Simulation summary

Formula  System  Method  Remark  (+/0) CTL below the CBM [eV]  (0/-) CTL below the CBM [eV]  (+/0) CTL above the VBM [eV]  (0/-) CTL above the VBM [eV]
N on O's site in amorphous InGaZnO4  at an O site originally bonded to Zn at 1.92 Å, Zn at 1.95 Å, In at 2.09 Å, Zn at 2.22 Å  DFT-r2SCAN  a learned potential made the glass; not checked against measurements, and a related check on crystals missed; a single hole may be bound too weakly; one site in one model  0.92  0.24  0.52  1.21